1. MnVO4 (Cmcm): HSE06 computed least direct gap 1.72 eV
2. PbFe2F8 (I-42m): HSE06 computed least direct gap 4.23 eV, computed band gap with spin-orbit coupling 4.16 eV
3. Bi1 O1 Se1 Tl1 (P4/nmm): HSE06 computed least direct gap 1.19 eV, computed band gap with spin-orbit coupling 0.62 eV, computed least direct gap with spin-orbit coupling 0.91 eV
4. sodium nickel indium oxide (Na₃NiIn₂O₆) (C2/m): HSE06 computed least direct gap 2.20 eV
5. barium bismuth iodide (Ba₈Bi₅I) (I4̄): r²SCAN+rVV10 computed least direct gap 1.13 eV, computed band gap with spin-orbit coupling 0.69 eV
6. manganese hafnium oxide (MnHfO₄) (P2/c): HSE06 computed least direct gap 3.40 eV, computed band gap with spin-orbit coupling 3.17 eV
7. Na2MnBr2Cl2 (Cmmm): r²SCAN+U+rVV10 computed least direct gap 3.90 eV
8. C7H5N3O2 (P-1): HSE06 computed least direct gap 3.45 eV, computed band gap with spin-orbit coupling 3.45 eV
9. C₂₆H₄₈N₂O₄ (P1̄): HSE06 computed least direct gap 4.79 eV, computed band gap with spin-orbit coupling 4.77 eV
10. C₉H₁₉B₁₀N (P1̄): HSE06 computed least direct gap 5.19 eV, computed band gap with spin-orbit coupling 5.11 eV
11. C₆H₆N₄O₂ (P1̄): HSE06 computed least direct gap 3.97 eV, computed band gap with spin-orbit coupling 3.87 eV
12. Sr2TmRuO6 (P21/c): HSE06 (remark: 4f levels left out) computed least direct gap 2.50 eV
13. calcium manganese oxide (CaMn₃O₅) (P2₁/m): HSE06 computed least direct gap 0.63 eV
14. I8 Mn2 Te1 (C2/m): r²SCAN+U+rVV10 computed least direct gap 1.45 eV, computed band gap with spin-orbit coupling 1.16 eV
15. CeScS3 (Cmcm): HSE06 computed least direct gap 1.71 eV
16. yttrium magnesium scandium selenide (YMgScSe₄) (Imma): HSE06 computed least direct gap 2.07 eV, computed band gap with spin-orbit coupling 1.93 eV, computed least direct gap with spin-orbit coupling 1.93 eV
17. O9 S3 Sr1 (P2₁): HSE06 computed least direct gap 5.09 eV, computed band gap with spin-orbit coupling 5.01 eV
18. cesium sodium technetium oxide (CsNaTc₂O₈) (R3̄m): HSE06 computed least direct gap 5.00 eV, computed band gap with spin-orbit coupling 4.95 eV
19. RbLiPuBr5 (C2/c): HSE06 computed least direct gap 3.35 eV
20. LaAuO3 (P21/m): HSE06 computed least direct gap 3.49 eV, computed band gap with spin-orbit coupling 3.36 eV, computed least direct gap with spin-orbit coupling 3.52 eV
21. O1 P1 Sm1 Zn1 (R3̄m): HSE06 (remark: 4f levels left out) computed least direct gap 2.18 eV
22. C₄₀H₃₄N₄ (P1̄): HSE06 computed least direct gap 1.84 eV, computed band gap with spin-orbit coupling 1.84 eV
23. ScNi4Sb (F-43m): HSE06 computed least direct gap 0.66 eV
24. Co1 Sb1 Se1 (Pmn2₁): HSE06 computed least direct gap 0.73 eV, computed band gap with spin-orbit coupling 0.21 eV, computed least direct gap with spin-orbit coupling 0.76 eV